We ran HSE06 ΔSCF on r2SCAN+rVV10 geometries on a C atom (in C7H12HfNO; bonded to H, 2 C and Hf; one of 5 alike) of the adsorbed product of the step O-Hf(C5H5)(NMe2)2* + H2O → O-Hf(C5H5)(NMe2)(OH)* + HNMe2 (earlier: HfCp(NMe2)3 binds at O-H and loses NMe2 as HNMe2) on a-HfO₂ with OH coverage of 6.7 nm⁻² (at a coverage of 0.84/nm²) (remark: its lab check passed, but had no case like this; one small patch, and a learned potential made the glass; the product may have lower forms) and found that its BE(C 1s) relative to E_vac of the surface prior to adsorption (single-line experimental calibration) is 289.40 eV. We ran HSE06 ΔSCF on r2SCAN+rVV10 geometries on a C atom (bonded to 3 H and C) of intact adsorbed Pt(MeCp)Me3 on amorphous Al2O3 with 7.2 F per nm² (coverage 0.90 per nm²) (remark: its lab check passed, but had no case like this; one small patch, and a learned potential made the glass; the surface is metastable, as it has a lower form) and found that its BE(C 1s) relative to E_vac of the surface prior to adsorption (single-line experimental calibration) is 291.02 eV.